Calculated properties

We ran r2SCAN+rVV10 on HfW17Se36 (P-6m2, No. 187) and found that its net magnetization is 0.00 Bohr magnetons per atom. We ran r2SCAN+D4 on Ta2Se (P4/nmm, No. 129) and found that its net magnetization is 0.00 Bohr magnetons per atom. We ran DFT-r2SCAN on Nd5Si3C (P6_3/mcm, No. 193) (remark: 4f moments left out) and found that its net magnetization is 0.00 Bohr magnetons per atom. When AgPbBr3 (R3c) is calculated with r2SCAN+rVV10, the net magnetization is 0.00 Bohr magnetons per atom. When NiAsO3 (P1, No. 1) is calculated with r2SCAN+U, the net magnetization is 0.00 Bohr magnetons per atom. When RbBa2As5 (Cmc2_1, No. 36) is calculated with r2SCAN+rVV10, the net magnetization is 0.00 Bohr magnetons per atom. We ran optB86b-vdW on Ca3PbS4 (R-3m, No. 166) and found that its net magnetization is 0.00 Bohr magnetons per atom. When Na3Li (Immm, No. 71) is calculated with DFT-r2SCAN, the net magnetization is 0.00 Bohr magnetons per atom. We ran DFT-r2SCAN on La2MgPtO6 (P2_1/c, No. 14) and found that its net magnetization is 0.00 Bohr magnetons per atom. We ran DFT-r2SCAN on CdZr(AsO4)2 (I-4m2, No. 119) and found that its net magnetization is 0.00 Bohr magnetons per atom. When In2BiAs (I-42d) is calculated with DFT-PBEsol, the net magnetization is 0.00 Bohr magnetons per atom. When Ca12YFe3Al4Zr8Si4O48 (C2, No. 5) is calculated with r2SCAN+U (remark: the magnetic order is undecided), the net magnetization is 0.06 Bohr magnetons per atom. We ran DFT-r2SCAN on Zn7TiTa8O28 (P1, No. 1) (remark: the magnetic order is undecided) and found that its net magnetization is 0.04 Bohr magnetons per atom. When Na3B5O8S (P21/c) is calculated with DFT-r2SCAN, the net magnetization is 0.00 Bohr magnetons per atom. When potassium nickel(IV) periodate (KNiIO6) (P312, No. 149) is calculated with r2SCAN+U, the net magnetization is 0.00 Bohr magnetons per atom. We ran r2SCAN+rVV10 on potassium strontium vanadate (KSrVO4) (Pnma, No. 62) and found that its net magnetization is 0.00 Bohr magnetons per atom. We ran DFT-r2SCAN on W4Cr5 (I4/mmm, No. 139) and found that its net magnetization is 0.00 Bohr magnetons per atom. We ran r2SCAN+rVV10 on Nd2SiS (I4_1/amd, No. 141) (remark: 4f moments left out) and found that its net magnetization is 0.00 Bohr magnetons per atom. We ran DFT-r2SCAN on Hf2AlGe3 (Amm2) and found that its net magnetization is 0.00 Bohr magnetons per atom. We ran DFT-r2SCAN on Pr2ErSi2 (P4/mbm, No. 127) (remark: 4f moments left out; the magnetic order is undecided) and found that its net magnetization is 0.06 Bohr magnetons per atom. When CeNi (Cmcm, No. 63) is calculated with DFT-r2SCAN, the net magnetization is 0.45 Bohr magnetons per atom. We ran DFT-r2SCAN on Ba4Ce2O7 (Cmce, No. 64) and found that its net magnetization is 0.00 Bohr magnetons per atom. We ran r2SCAN+rVV10 on CsScS2 (R-3m, No. 166) and found that its net magnetization is 0.00 Bohr magnetons per atom. When Ho2Ni3Si5 (Ibam, No. 72) is calculated with DFT-r2SCAN (remark: 4f moments left out), the net magnetization is 0.00 Bohr magnetons per atom. When Sr2Rh2Ga (C2/c) is calculated with DFT-r2SCAN, the net magnetization is 0.00 Bohr magnetons per atom. When NdIrCl (R-3m, No. 166) is calculated with rev-vdW-DF2 (remark: 4f moments left out), the net magnetization is 0.00 Bohr magnetons per atom. We ran DFT-r2SCAN on Zr5Hg3 (P4/mmm) (remark: the magnetic order is undecided) and found that its net magnetization is 0.05 Bohr magnetons per atom. When PdV2O6 (C2/c, No. 15) is calculated with r2SCANh, the net magnetization is 0.00 Bohr magnetons per atom. We ran DFT-r2SCAN on MgPd (P4/mmm, No. 123) and found that its net magnetization is 0.00 Bohr magnetons per atom. We ran DFT-r2SCAN on YInS3 (Pnma) and found that its net magnetization is 0.00 Bohr magnetons per atom. When hafnium tritelluride (HfTe3) (P2_1/m, No. 11) is calculated with vdW-DF3-opt2, the net magnetization is 0.00 Bohr magnetons per atom. We ran DFT-r2SCAN on BaPt3Cu2 (P6/mmm, No. 191) and found that its net magnetization is 0.00 Bohr magnetons per atom.